formula & space group & system & theory & remark & result \\
\hline
beta-gallium sesquioxide & - & C–Ti defect pair (C$_{O}$–Ti$_{Ga}$), charge 0, spin 1/2, on the Ga site with 6 O at a mean 2.00 Å and the O site with 3 Ga at a mean 1.87 Å, about Cs symmetry, nucleus: O with 2 Ga at 1.85 to 2.00 Å and 1 Ti at 1.92 Å, 2.89 Å from the atom with the most spin, mean of 2 alike & DD-PBE0 on HSE06 geometries & this charge is never the stable one; the sign means little, as η is near 1 & ¹⁷O C$_{Q}$ 3.69 MHz \\
o-hafnium(IV) oxide & Pca2$_{1}$, #29 & Si–O defect pair (Si$_{Hf}$–O$_{i}$), charge +1, spin 1/2, about C1 symmetry, nucleus: O with 1 Si at 1.89 Å and 2 Hf at 2.09 to 2.17 Å, 2.39 Å from the atom with the most spin & r2SCAN on HSE06 geometries & the electron may be partly the host's own & ¹⁷O C$_{Q}$ -3.22 MHz; net spin within the atom's Voronoi cell 0.058 electrons \\
hafnon (hafnium(IV) silicate) & - & B–Si defect pair (B$_{Si}$–Si$_{Hf}$), charge 0, spin 1/2, about C1 symmetry, nucleus: O with 1 Si at 1.59 Å and 1 Hf at 2.00 Å, 2.12 Å from the atom with the most spin & r2SCAN on HSE06 geometries & a lower, rearranged state exists & ¹⁷O C$_{Q}$ 3.71 MHz; net spin within the atom's Voronoi cell 0.256 electrons \\
baddeleyite (zirconium(IV) oxide) & - & Ge–vacancy defect pair (Ge$_{Zr}$–V$_{O}$), charge +1, spin 1/2, on the O site with 3 Zr at a mean 2.09 Å, about C1 symmetry, nucleus: O with 3 Zr at 2.10 to 2.20 Å, 2.45 Å from the atom with the most spin & DD-PBE0 on HSE06 geometries & this charge is never the stable one; the sign means little, as η is near 1 & ¹⁷O C$_{Q}$ 0.27 MHz \\
alpha-aluminum(III) oxide & - & Ca–Ge defect pair (Ca$_{Al}$–Ge$_{Al}$), charge +2, spin 1, about C1 symmetry, nucleus: O with 4 Al at 1.88 to 2.15 Å and 1 O at 2.13 Å, 7.14 Å from the atom with the most spin & r2SCAN on HSE06 geometries & - & ¹⁷O C$_{Q}$ -7.27 MHz; net spin within the atom's Voronoi cell 0.438 electrons \\
tetragonal germanium(IV) oxide & - & Os substituting for Ge, charge +1, spin 3/2, about D2h symmetry, nucleus: O with 3 Ge at 1.88 to 1.90 Å, 3.92 Å from the atom with the most spin, mean of 8 alike & r2SCAN on HSE06 geometries & the ground state is unsure & ¹⁷O C$_{Q}$ 7.82 MHz; net spin within the atom's Voronoi cell 0.004 electrons \\
zinc monoxide & - & Mg–Sn defect pair (Mg$_{Zn}$–Sn$_{Zn}$), charge +1, spin 1/2, about Cs symmetry, nucleus: O with 1 Mg at 1.96 Å and 3 Zn at 1.97 to 2.02 Å, 3.18 Å from the atom with the most spin & r2SCAN on HSE06 geometries & probably depends on the cell's size & ¹⁷O C$_{Q}$ 2.06 MHz; net spin within the atom's Voronoi cell 0.012 electrons \\
rutile TiO2 & P42/mnm & Mo on Ti's site, charge 0, spin 1, about C2h symmetry, nucleus: O with 2 Ti at 1.89 to 1.95 Å and 1 Mo at 2.05 Å, 2.05 Å from the atom with the most spin, mean of 2 alike & DD-PBE0 on HSE06 geometries & the sign means little, as η is near 1 & ¹⁷O C$_{Q}$ 1.88 MHz \\
alpha-quartz silicon(IV) oxide & P3$_{2}$21, #154 & As–Ga defect pair (As$_{Si}$–Ga$_{Si}$), charge +1, spin 1/2, about C1 symmetry, nucleus: O with 1 Si at 1.60 Å and 1 Ga at 1.75 Å, 3.01 Å from the atom with the most spin & r2SCAN on HSE06 geometries & HSE06, which gave the structure, may spread the hole too far & ¹⁷O C$_{Q}$ -5.01 MHz; net spin within the atom's Voronoi cell 0.050 electrons \\
zircon (ZrSiO$_{4}$) & - & La–H defect pair (La$_{Zr}$–H$_{i}$), charge -1, spin 1/2, about C1 symmetry, nucleus: O with 1 Si at 1.61 Å and 2 Zr at 2.20 to 2.22 Å, 2.22 Å from the atom with the most spin & r2SCAN on HSE06 geometries & this charge is never the stable one & ¹⁷O C$_{Q}$ -2.52 MHz; net spin within the atom's Voronoi cell 0.030 electrons \\
rutile SnO2 & P42/mnm & F on O's site next to N on O's site, charge +1, spin 1/2, about C2v symmetry, nucleus: O with 3 Sn at 2.07 Å, 2.94 Å from the atom with the most spin, mean of 4 alike & r2SCAN on HSE06 geometries & - & ¹⁷O C$_{Q}$ 6.12 MHz; net spin within the atom's Voronoi cell 0.008 electrons \\
ordered Hf$_{0.5}$Zr$_{0.5}$O$_{2}$ & Pc, #7 & Y–Y defect pair (Y$_{Hf}$–Y$_{Zr}$), polar orthorhombic phase, Hf and Zr in alternate (001) planes, charge -1, spin 1/2, about C1 symmetry, nucleus: O with 2 Hf at 2.12 to 2.16 Å, 1 O at 2.36 Å and 1 Y at 2.38 Å, with the most spin & r2SCAN on HSE06 geometries & this charge is never the stable one & ¹⁷O C$_{Q}$ -9.50 MHz; net spin within the atom's Voronoi cell 0.577 electrons \\
hexagonal La2O3 & P-3m1 & Hf on La's site next to Hf on La's site, charge +1, spin 1/2, about C1 symmetry, nucleus: O with 1 Hf at 2.02 Å and 3 La at 2.46 to 2.72 Å, part of the defect, 2.02 Å from the atom with the most spin & r2SCAN on HSE06 geometries & this charge is never the stable one & ¹⁷O C$_{Q}$ 0.92 MHz; net spin within the atom's Voronoi cell 0.010 electrons \\
magnesium monoxide & - & B–F defect pair (B$_{Mg}$–F$_{O}$), charge -1, spin 1/2, about Cs symmetry, nucleus: O with 6 Mg at 2.09 to 2.13 Å, 3.02 Å from the atom with the most spin, mean of 2 alike & r2SCAN on HSE06 geometries & - & ¹⁷O C$_{Q}$ 0.34 MHz; net spin within the atom's Voronoi cell 0.012 electrons \\